CsMnCl₃·2H₂O (No. 54)
functional: r2SCAN+U
energy separation to the next valence band of the same spin: 0.00 eV

TbMn₂Si₂ (No. 139)
functional: r²SCAN
occupation n_5d per Tb atom: 2.4
band center ε_5d − EF of occupied Tb states: -2.64 eV
occupation n_3d per Mn atom: 5.7
band center ε_3d − EF of occupied Mn states: -2.65 eV
occupation n_3p per Si atom: 3.2
band center ε_3p − EF of occupied Si states: -3.27 eV

Nb₃SiB (No. 63)
functional: r²SCAN
unscreened Drude plasma energy: 2.97 eV
minimum Drude plasma frequency over polarization directions: 2.82 eV
lowest plasmon frequency: 20.30 eV
solar energy absorption of an opaque layer: 44 %
fraction of daylight transmitted by a 10-nm-thick film: 23 %
hyperbolic bandwidth: 0.00 eV

MnGaRhO₆ (No. 102)
functional: r2SCAN+U
main component Vzz of the EFG tensor at Mn: 1.66 ×10²¹ V/m²
EFG asymmetry parameter η at the Mn site: 0.14
Mn quadrupolar coupling constant CQ (absolute value): 13.2 MHz
highest NQR transition frequency for Mn: 3.95 MHz
main component Vzz of the EFG tensor at Ga: -2.40 ×10²¹ V/m²
EFG asymmetry parameter η at the Ga site: 0.47

NbCrB (Pnma)
functional: r²SCAN
Cr quadrupolar coupling constant CQ (absolute value): 10.8 MHz
highest NQR transition frequency for Cr: 5.49 MHz
main component Vzz of the EFG tensor at B: -0.15 ×10²¹ V/m²
EFG asymmetry parameter η at the B site: 0.52
B quadrupolar coupling constant CQ (absolute value): 0.143 MHz
highest NQR transition frequency for B: 0.075 MHz

Mg₃Zr₃N (No. 227)
functional: r²SCAN
PDOS(EF) of zirconium 4d orbitals per eV per atom of Zr: 1.11
PDOS(EF) of nitrogen 2p orbitals per eV per atom of N: 0.084

PdAgAu (No. 5)
functional: r²SCAN
mean Bader charge on palladium atoms: -0.03 e
mean Bader charge on silver atoms: 0.22 e
mean Bader charge on gold atoms: -0.19 e

Pt₃Zn₃Ga (No. 166)
functional: r²SCAN
occupation n_5d per Pt atom: 9.3
band center ε_5d − EF of occupied Pt states: -3.88 eV
occupation n_3d per Zn atom: 10
band center ε_3d − EF of occupied Zn states: -7.70 eV
occupation n_4s per Ga atom: 1.3
band center ε_4s − EF of occupied Ga states: -7.62 eV

CaLaY₂Te₄ (No. 10)
functional: r2SCAN+rVV10
imaginary dielectric function ε2 (interband only) at 0.5 eV: 39
imaginary dielectric function ε2 (interband only) at 0.75 eV: 7.8
imaginary dielectric function ε2 (interband only) at 1 eV: 3.3
imaginary dielectric function ε2 (interband only) at 1.25 eV: 2.5
imaginary dielectric function ε2 (interband only) at 1.5 eV: 2.6
imaginary dielectric function ε2 (interband only) at 2 eV: 2.3

K₃Li₂F₇ (No. 10)
functional: r²SCAN
shortest Li–F distance: 1.83 Å
shortest F–F distance: 1.96 Å
shortest K–F distance: 2.62 Å

SrPt₂Ga₄ (No. 62)
functional: r²SCAN
mean atoms-in-molecules (AIM) basin volume for Sr: 16.7 Å^3
mean atoms-in-molecules (AIM) basin volume for Pt: 24.5 Å^3
mean atoms-in-molecules (AIM) basin volume for Ga: 15.6 Å^3

Rb₂CaZrSe₄ (No. 10)
functional: r2SCAN+rVV10
n-type DOS effective mass: 1.1 m0
conduction band effective density of states Nc at 300 K: 2.8e+19 per cm³
spacing of the two lowest CBs: 1.06 eV
effective mass of holes: 0.58 m0
valence band DOS mass: 0.80 m0
effective valence band density of states (300 K): 1.8e+19 per cm³

Y₃NiPt₂In₃ (No. 189)
functional: r²SCAN
main component Vzz of the EFG tensor at Y: 4.33 ×10²¹ V/m²
EFG asymmetry parameter η at the Y site: 0.21
main component Vzz of the EFG tensor at Ni: 3.61 ×10²¹ V/m²
EFG asymmetry parameter η at the Ni site: 0.00
Ni quadrupolar coupling constant CQ (absolute value): 14.1 MHz
highest NQR transition frequency for Ni: 7.07 MHz

Ac₃AuO₆ (No. 10)
functional: r²SCAN
B/G: 2.35
longitudinal sound velocity vL: 4.34 km/s
transverse wave speed cT: 2.26 km/s
average sound velocity: 2.53 km/s
ΘD: 293 K
amorphous limit of the lattice thermal conductivity: 0.75 W/(m·K)

Na3ThPa2Te6 (P-1)
functional: r2SCAN+rVV10
total DOS at the Fermi energy calculated with SOC: 0.38 per eV per atom

Rh₃PdGa₂ (No. 26)
functional: r²SCAN
lightness (L*): 84
CIE 1976 a* coordinate: -1
yellowness (b*): 6
CIE 1976 a,b chroma: 6